First-principles data

WTa2CN2 (Amm2, #38)
functional: DFT-PBE
volume: 11.5 Å³ per atom

GaNaO2 (R-3m, #166)
functional: DFT-PBEsol
lattice constant a: 2.990 Å
lattice constant c: 16.02 Å
density: 5.009 g/cm³
mean distance to the nearest neighbour: 2.109 Å
observed: GaNaO2 (β-NaFeO2 type, Pna21): density 3.91 g/cm³

CuNi (P-6m2, #187)
functional: LAK
remark: doubtful
density of states within about 0.2 eV of the Fermi level: 0.765 states/eV per atom

Ga4SrBaTe8 (C2, #5), uniaxial [001] strain of -0.75%
functional: PET-OMat-S (machine-learned potential)
volume: 35.1 Å³ per atom